Relaxed structures from a DFT study of an O vacancy near the interface of amorphous La2O3 on amorphous HfO2

They can include metastable forms and reference structures, such as a clean host or a free molecule. Learned potentials proposed many of the starting structures, and made any amorphous part.

A reaction's end (HHf40La36O133, charge +1), relaxed in r2SCAN:
210
Lattice="11 0 0 0 11 0 0 0 24.8596" pbc="T T T"
La 1.992 9.161 0.103
La 1.217 4.686 0.322
O 4.434 6.17 0.285
Hf 9.669 7.116 0.346
O 8.287 2.167 0.36
O 0.597 7.35 0.85
La 7.609 10.574 0.941
O 0.717 10.806 0.912
La 4.352 1.951 1.098
O 0.296 3.018 1.52
La 7.579 4.354 1.463
O 8.904 8.527 1.472
O 5.916 8.598 1.576
O 9.501 5.636 1.737
O 2.888 8.519 2.087
O 5.988 0.64 2.289
O 3.638 3.806 2.352
La 4.005 6.021 2.788
La 0.679 0.82 2.985
O 6.34 5.754 3.021
O 3.19 0.821 3.21
La 0.723 8.005 3.284
La 4.546 9.789 3.253
O 9.406 0.161 3.432
La 7.692 7.728 3.421
O 8.109 3.466 3.537
La 10.552 4.279 3.681
O 1.499 5.913 3.789
La 7.486 1.234 4.091
La 3.41 2.785 4.537
O 9.728 7.869 4.512
O 6.592 9.411 4.518
O 0.991 10.052 4.518
O 0.904 2.593 4.591
O 4.212 4.958 4.992
O 3.86 8.265 5.043
La 6.552 4.588 5.259
O 5.753 2.3 5.366
La 9.815 10.106 5.733
O 7.346 6.715 5.841
O 9.935 4.381 5.886
La 2.568 6.404 6.211
La 2.561 10.604 6.176
O 8.563 1.058 6.299
La 9.649 6.59 6.622
O 0.737 7.745 6.569
La 5.678 8.244 6.576
O 2.714 1.999 6.775
La 0.316 2.667 6.949
O 0.504 10.992 7.239
La 6.734 1.577 7.551
O 6.267 3.912 7.694
O 1.527 4.59 7.688
O 9.226 8.776 7.711
O 4.151 5.971 7.844
O 3.263 9.107 7.817
La 3.818 3.566 8.188
La 0.765 8.96 8.536
H 6.882 10.359 8.615
O 9.467 6.075 9.012
O 6.001 7.948 9.145
O 4.661 1.467 9.401
La 7.547 4.728 9.428
La 4.489 10.074 9.509
O 7.278 10.724 9.493
O 7.937 2.508 9.637
O 0.145 2.555 9.55
La 8.269 8.36 9.72
La 0.664 5.117 9.908
La 4.108 6.655 9.985
O 1.799 7.201 9.968
La 9.587 0.791 10.145
O 2.13 10.442 10.072
O 2.86 4.053 10.336
O 10.284 9.502 10.403
La 2.005 1.547 10.719
O 5.878 4.161 11.116
La 6.186 1.849 11.269
O 3.981 8.605 11.571
O 7.928 5.927 11.688
La 1.37 8.877 11.784
O 8.416 1.183 12.117
O 0.114 1.253 12.246
O 3.837 1.632 12.309
O 10.854 7.059 12.315
O 0.945 4.594 12.411
O 4.467 5.907 12.36
O 7.723 9.531 12.37
La 3.217 3.931 12.769
Hf 6.448 5.177 12.822
La 9.793 3.137 12.963
La 8.741 7.667 13.123
O 7.299 3.333 13.32
Hf 4.283 7.709 13.335
O 2.084 10.688 13.266
O 6.077 0.794 13.593
O 2.272 7.465 13.565
Hf 8.084 10.971 13.638
O 6.291 7.201 13.66
Hf 0.777 6.152 13.809
Hf 3.927 0.387 13.969
Hf 0.487 0.517 14.204
O 9.924 9.876 14.157
O 4.46 9.451 14.42
O 5.285 4.377 14.462
O 9.636 1.513 14.569
O 1.323 2.292 14.605
O 10.609 4.539 14.712
O 7.939 5.835 14.82
Hf 6.342 2.481 14.937
O 2.424 5.012 14.861
O 4.224 2.015 15.033
O 10.366 7.231 15.008
O 7.687 8.961 15.443
O 4.499 7.054 15.464
O 7.535 0.78 15.673
Hf 6.598 7.123 15.746
O 2.736 10.89 15.899
Hf 1.166 3.709 15.984
O 8.1 3.344 16.07
Hf 4.168 4.886 16.108
Hf 9.75 8.897 16.086
O 0.018 0.018 16.234
Hf 9.404 5.394 16.158
Hf 3.984 9.106 16.402
O 5.15 0.028 16.473
Hf 9.313 1.432 16.72
O 5.484 3.023 16.848
O 2.95 3.426 16.861
O 0.427 5.652 16.867
O 8.725 7.168 17.039
Hf 6.858 10.261 17.039
Hf 3.802 1.526 17.159
O 10.704 2.916 17.156
O 5.965 5.573 17.192
O 2.262 8.37 17.167
O 5.785 8.451 17.214
O 8.857 10.41 17.433
O 3.364 6.028 17.612
Hf 1.484 10.336 17.571
O 10.89 8.904 17.754
Hf 7.12 3.664 17.877
O 1.886 1.378 18.039
O 8.783 4.866 18.066
O 7.888 1.804 18.204
Hf 1.446 6.607 18.283
O 3.523 10.302 18.261
O 10.122 1.046 19.046
O 1.443 4.497 18.987
Hf 4.848 6.254 18.956
O 6.281 10.313 18.987
O 4.649 1.685 19.13
Hf 0.602 2.622 19.16
Hf 8.91 6.505 19.204
O 8.5 8.492 19.225
Hf 9.873 10.001 19.329
O 6.862 6.505 19.628
O 10.88 6.93 19.646
O 0.948 10.322 19.578
O 4.481 4.551 19.818
O 7.061 3.425 19.878
Hf 4.5 10.785 19.944
O 2.737 6.636 20.065
O 4.8 7.943 20.077
Hf 6.706 8.613 20.151
O 9.967 3.27 20.314
Hf 8.454 1.849 20.352
O 1.741 2.598 20.834
Hf 5.277 2.837 20.786
Hf 2.45 4.675 20.809
O 8.526 10.755 20.791
O 10.365 9.092 21.243
O 3.177 9.646 21.156
O 9.081 5.846 21.287
O 5.769 9.95 21.409
O 0.664 5.193 21.501
Hf 1.246 9.931 21.485
O 6.724 1.667 21.636
O 4.143 1.054 21.651
Hf 3.638 7.643 21.844
O 7.59 7.936 21.804
Hf 10.843 7.01 21.942
O 3.745 3.501 22.013
Hf 10.123 4.028 22.275
O 6.133 4.231 22.308
O 9.1 2.183 22.415
O 1.562 8.107 22.435
Hf 7.373 5.936 22.504
Hf 8.588 9.559 22.547
O 3.009 5.841 22.572
O 1.098 0.43 22.693
O 5.402 6.684 22.685
Hf 2.495 2.01 22.805
Hf 5.016 10.708 23.125
O 0.658 3.117 23.362
O 8.407 4.385 23.43
O 9.729 8.08 23.378
Hf 7.268 2.558 23.492
Hf 4.521 4.77 23.606
O 4.132 8.818 23.649
O 10.622 5.733 23.66
O 6.722 9.436 23.838
O 9.088 10.723 23.989
O 3.373 0.575 24.125
O 6.065 0.982 24.212
O 3.082 3.387 24.358
O 7.446 6.627 24.454
La 10.49 1.421 24.564
Hf 5.713 7.755 24.653
O 5.85 3.622 24.776

A reaction's end (HHf40La36O133, charge +1), relaxed in HSE06:
210
Lattice="11 0 0 0 11 0 0 0 24.8596" pbc="T T T"
La 1.973 9.158 0.109
La 1.175 4.664 0.282
O 4.431 6.146 0.309
Hf 9.654 7.115 0.348
O 8.279 2.174 0.369
O 0.57 7.381 0.868
La 7.58 10.53 0.902
O 0.723 10.829 0.884
La 4.393 1.925 1.079
O 0.311 2.998 1.505
La 7.606 4.35 1.455
O 8.843 8.501 1.475
O 5.904 8.571 1.585
O 9.525 5.606 1.71
O 2.871 8.534 2.079
O 6.004 0.58 2.283
O 3.772 3.738 2.387
La 4.035 5.937 2.812
La 0.748 0.781 2.966
O 6.379 5.714 3.056
O 3.233 0.759 3.227
La 4.554 9.736 3.238
La 0.76 7.941 3.295
O 9.477 0.178 3.445
La 7.679 7.707 3.436
O 8.146 3.478 3.549
La 10.625 4.247 3.679
O 1.576 5.864 3.772
La 7.559 1.255 3.999
O 1.003 2.563 4.54
La 3.483 2.72 4.537
O 9.715 7.84 4.489
O 1.019 9.978 4.46
O 6.538 9.331 4.579
O 4.28 4.919 5.011
O 3.83 8.212 5.053
La 6.586 4.518 5.237
O 5.791 2.246 5.319
La 9.839 10.068 5.672
O 10.103 4.39 5.864
O 7.295 6.628 5.864
La 2.563 10.48 6.143
O 8.43 0.906 6.194
La 2.547 6.316 6.241
La 9.612 6.565 6.634
O 0.703 7.636 6.572
La 5.62 8.098 6.573
O 2.862 1.912 6.743
La 0.527 2.631 6.907
H 5.121 10.487 7.105
O 0.547 10.896 7.131
La 6.63 1.332 7.443
O 1.736 4.514 7.631
O 9.158 8.818 7.674
O 4.311 5.96 7.824
O 3.109 8.982 7.82
O 6.491 3.559 7.964
La 3.906 3.522 8.256
La 0.651 8.897 8.535
O 9.652 5.941 8.914
O 5.889 8.246 9.039
O 0.505 2.409 9.327
O 7.459 0.309 9.494
O 4.49 1.388 9.518
La 4.311 10.012 9.456
La 7.752 4.821 9.6
La 8.052 9.022 9.671
La 0.596 4.956 9.906
La 3.973 6.636 9.967
O 1.732 7.14 9.966
O 2.066 10.373 10.069
La 9.725 1.026 10.218
O 2.925 4.122 10.334
O 10.24 9.643 10.368
O 9.114 3.366 10.576
La 2.114 1.484 10.734
O 5.907 4.11 11.133
La 6.139 1.82 11.318
O 3.931 8.601 11.539
O 7.846 5.97 11.737
La 1.311 8.863 11.774
O 8.348 1.191 12.139
O 0.09 1.365 12.209
O 4.44 5.923 12.318
O 7.658 9.547 12.305
O 3.852 1.688 12.36
O 0.946 4.666 12.389
O 10.795 7.122 12.352
La 3.168 3.972 12.758
Hf 6.377 5.17 12.831
La 9.609 3.239 12.898
La 8.677 7.685 13.097
O 2.031 10.735 13.215
Hf 4.248 7.723 13.319
O 7.199 3.325 13.351
O 2.242 7.477 13.539
O 6.02 0.783 13.585
Hf 8.035 10.974 13.625
O 6.238 7.21 13.671
Hf 0.741 6.172 13.799
Hf 3.86 0.393 13.994
Hf 0.405 0.58 14.137
O 9.864 9.884 14.11
O 4.4 9.459 14.408
O 9.575 1.51 14.542
O 5.205 4.383 14.462
O 1.324 2.278 14.617
O 10.59 4.578 14.708
O 7.899 5.846 14.826
O 2.384 5.026 14.861
Hf 6.285 2.467 14.958
O 10.318 7.25 15.02
O 4.197 1.995 15.078
O 7.655 8.97 15.432
O 4.454 7.069 15.459
O 7.481 0.766 15.66
Hf 6.554 7.13 15.744
O 2.714 10.878 15.905
Hf 1.121 3.711 15.958
O 8.051 3.301 16.06
Hf 4.118 4.895 16.114
Hf 9.404 5.481 16.14
Hf 9.722 8.947 16.063
O 10.98 0.002 16.182
Hf 3.943 9.11 16.405
O 5.115 0.018 16.491
Hf 9.271 1.447 16.669
O 5.449 3.037 16.867
O 2.903 3.432 16.856
O 0.405 5.659 16.885
O 8.7 7.213 17.049
Hf 6.827 10.255 17.035
Hf 3.767 1.53 17.17
O 10.69 2.891 17.155
O 5.926 5.582 17.19
O 2.226 8.378 17.181
O 5.752 8.455 17.2
O 8.824 10.437 17.429
O 3.345 6.041 17.631
Hf 1.447 10.345 17.559
O 10.846 8.944 17.742
Hf 7.112 3.666 17.859
O 1.853 1.372 18.047
O 8.752 4.897 18.024
O 7.898 1.819 18.204
Hf 1.432 6.594 18.303
O 3.484 10.306 18.265
O 1.422 4.506 19.007
Hf 4.834 6.247 18.967
O 6.245 10.298 18.986
O 10.113 1.042 19.115
O 4.62 1.68 19.141
Hf 0.572 2.624 19.16
Hf 8.886 6.519 19.19
O 8.477 8.499 19.243
Hf 9.852 10.003 19.33
O 6.846 6.515 19.623
O 0.928 10.298 19.576
O 10.855 6.944 19.651
O 4.453 4.554 19.837
O 7.03 3.42 19.862
Hf 4.47 10.783 19.942
O 2.715 6.634 20.087
O 4.786 7.924 20.099
Hf 6.683 8.618 20.16
Hf 8.437 1.848 20.347
O 9.937 3.286 20.31
O 1.715 2.608 20.841
Hf 5.263 2.838 20.786
Hf 2.431 4.669 20.822
O 8.489 10.746 20.794
O 3.16 9.638 21.164
O 9.063 5.853 21.29
O 10.345 9.105 21.256
O 5.74 9.952 21.408
O 0.645 5.198 21.514
Hf 1.231 9.933 21.481
O 6.71 1.68 21.638
O 4.122 1.048 21.656
O 7.564 7.938 21.815
Hf 10.819 7.01 21.939
Hf 3.61 7.635 21.851
O 3.73 3.494 22.024
Hf 10.104 4.027 22.265
O 6.117 4.228 22.318
O 9.088 2.184 22.414
O 1.54 8.11 22.436
Hf 7.357 5.934 22.509
Hf 8.58 9.554 22.538
O 2.996 5.831 22.589
O 1.094 0.43 22.692
O 5.383 6.673 22.709
Hf 2.484 2.003 22.809
Hf 4.996 10.698 23.124
O 0.633 3.112 23.369
O 8.392 4.382 23.422
O 9.71 8.071 23.38
Hf 7.259 2.558 23.491
Hf 4.506 4.757 23.617
O 10.604 5.732 23.665
O 4.107 8.808 23.66
O 6.689 9.425 23.845
O 9.067 10.72 23.983
O 3.374 0.575 24.131
O 6.059 0.971 24.205
O 3.07 3.379 24.375
O 7.426 6.612 24.461
La 10.473 1.414 24.563
Hf 5.687 7.734 24.656
O 5.855 3.612 24.784

A reaction's end (HHf40La36O133, charge +1), relaxed in HSE06:
210
Lattice="11 0 0 0 11 0 0 0 24.8596" pbc="T T T"
La 1.958 9.225 0.068
La 1.23 4.711 0.222
O 4.427 6.146 0.321
Hf 9.672 7.152 0.344
O 8.271 2.178 0.371
O 0.588 7.396 0.859
La 7.573 10.553 0.881
O 0.708 10.881 0.858
La 4.411 1.935 1.078
La 7.636 4.354 1.423
O 0.312 3.089 1.469
O 8.867 8.559 1.457
O 5.92 8.549 1.616
O 9.44 5.749 1.801
O 2.865 8.649 2.041
O 6.027 0.601 2.27
O 3.86 3.733 2.422
La 4.085 5.938 2.859
La 0.825 0.812 2.951
O 6.43 5.7 3.05
O 3.284 0.777 3.129
La 4.539 9.763 3.212
La 0.812 7.961 3.276
La 7.78 7.636 3.357
O 9.608 0.261 3.465
O 8.225 3.509 3.518
La 10.669 4.26 3.651
O 1.632 5.88 3.762
La 7.647 1.279 3.957
O 6.942 9.631 4.413
O 1.114 9.982 4.434
O 1.088 2.597 4.518
La 3.595 2.667 4.548
O 9.757 7.839 4.454
O 4.007 8.101 4.935
O 4.334 4.882 5.036
La 6.666 4.513 5.197
O 5.915 2.288 5.292
H 6.558 9.901 5.282
La 9.891 10.083 5.637
O 10.172 4.421 5.837
O 7.324 6.645 5.857
O 8.526 0.943 6.18
La 2.452 6.155 6.196
La 2.633 10.434 6.162
O 0.764 7.625 6.537
La 9.63 6.577 6.623
O 2.903 1.889 6.738
La 5.459 7.778 6.775
La 0.549 2.569 6.874
O 0.596 10.885 7.115
La 6.708 1.303 7.417
O 1.723 4.461 7.631
O 9.281 8.81 7.656
O 4.248 5.931 7.835
O 3.245 8.94 7.8
O 6.428 3.545 8.047
La 3.932 3.465 8.275
La 0.67 8.879 8.528
O 9.629 5.931 8.889
O 5.9 8.005 9.195
O 0.523 2.363 9.295
O 7.471 0.349 9.494
La 4.373 9.938 9.502
O 4.454 1.327 9.557
La 7.741 4.832 9.628
La 8.046 9.061 9.551
La 0.548 4.885 9.9
La 3.924 6.542 10.038
O 1.697 7.108 9.971
O 2.113 10.31 10.04
La 9.732 1.038 10.223
O 10.237 9.649 10.332
O 2.902 4.067 10.356
O 9.21 3.419 10.559
La 2.138 1.434 10.696
O 5.886 4.112 11.143
La 6.107 1.814 11.313
O 3.902 8.544 11.554
O 7.905 5.849 11.832
La 1.303 8.843 11.768
O 8.332 1.219 12.126
O 0.088 1.377 12.204
O 7.647 9.559 12.285
O 3.832 1.664 12.367
O 0.917 4.675 12.398
O 4.391 5.878 12.374
O 10.777 7.137 12.364
La 3.111 3.917 12.799
La 9.572 3.277 12.893
Hf 6.349 5.14 12.861
La 8.647 7.685 13.074
O 2.015 10.721 13.215
Hf 4.221 7.694 13.343
O 7.166 3.297 13.362
O 6.002 0.765 13.583
O 2.213 7.486 13.567
Hf 8.023 10.983 13.6
O 6.223 7.191 13.668
Hf 0.717 6.178 13.804
Hf 3.844 0.371 13.998
Hf 0.389 0.596 14.114
O 9.842 9.895 14.104
O 4.388 9.44 14.418
O 9.566 1.526 14.532
O 5.191 4.361 14.491
O 1.329 2.285 14.61
O 10.576 4.579 14.719
O 2.369 5.028 14.875
O 7.875 5.831 14.855
Hf 6.263 2.442 14.967
O 10.287 7.251 15.02
O 4.176 1.98 15.079
O 7.639 8.958 15.436
O 4.445 7.055 15.473
O 7.475 0.751 15.651
Hf 6.545 7.122 15.749
O 2.708 10.868 15.907
Hf 1.107 3.709 15.961
O 8.036 3.283 16.059
Hf 4.104 4.891 16.128
Hf 9.396 5.491 16.146
Hf 9.708 8.956 16.051
O 10.968 0.009 16.171
Hf 3.935 9.104 16.416
O 5.11 0.014 16.493
Hf 9.259 1.45 16.65
O 5.434 3.02 16.878
O 2.888 3.428 16.865
O 0.397 5.666 16.892
Hf 6.82 10.247 17.033
O 8.691 7.218 17.062
Hf 3.756 1.525 17.172
O 10.68 2.889 17.16
O 5.915 5.574 17.204
O 2.217 8.375 17.189
O 5.742 8.447 17.213
O 8.816 10.444 17.427
Hf 1.434 10.345 17.547
O 3.336 6.043 17.646
O 10.833 8.95 17.731
Hf 7.103 3.662 17.852
O 1.841 1.369 18.046
O 8.741 4.898 18.023
O 7.902 1.82 18.206
Hf 1.425 6.598 18.309
O 3.476 10.308 18.268
O 1.413 4.514 19.016
Hf 4.831 6.251 18.973
O 6.236 10.298 18.985
O 10.115 1.046 19.14
O 4.61 1.681 19.144
Hf 0.566 2.626 19.161
Hf 8.875 6.525 19.184
O 8.469 8.505 19.247
Hf 9.846 10.008 19.323
O 6.843 6.521 19.63
O 0.924 10.29 19.565
O 10.843 6.955 19.656
O 4.442 4.56 19.843
O 7.021 3.424 19.855
Hf 4.465 10.786 19.941
O 2.705 6.639 20.102
O 4.781 7.924 20.113
Hf 6.678 8.623 20.163
Hf 8.435 1.856 20.339
O 9.934 3.301 20.308
O 1.719 2.612 20.837
Hf 5.257 2.842 20.78
Hf 2.424 4.673 20.828
O 8.477 10.753 20.787
O 3.16 9.645 21.174
O 9.057 5.859 21.298
O 10.337 9.119 21.251
O 5.74 9.96 21.409
O 0.64 5.216 21.523
Hf 1.227 9.942 21.469
O 6.707 1.687 21.631
O 4.119 1.055 21.656
O 7.558 7.948 21.823
Hf 10.807 7.028 21.931
Hf 3.599 7.636 21.858
O 3.732 3.502 22.027
Hf 10.096 4.043 22.26
O 6.126 4.236 22.311
O 9.083 2.204 22.41
O 1.531 8.121 22.429
Hf 7.356 5.948 22.52
Hf 8.576 9.574 22.529
O 2.983 5.834 22.612
O 1.092 0.434 22.686
O 5.378 6.672 22.721
Hf 2.487 2.004 22.805
Hf 4.989 10.699 23.123
O 0.643 3.13 23.348
O 8.393 4.393 23.44
O 9.713 8.1 23.377
Hf 7.253 2.566 23.477
Hf 4.518 4.764 23.615
O 10.59 5.753 23.677
O 4.101 8.808 23.665
O 6.672 9.432 23.857
O 9.056 10.755 23.961
O 3.365 0.566 24.127
O 6.054 0.984 24.191
O 3.082 3.378 24.374
O 7.424 6.631 24.468
La 10.464 1.456 24.562
Hf 5.675 7.735 24.671
O 5.866 3.629 24.773
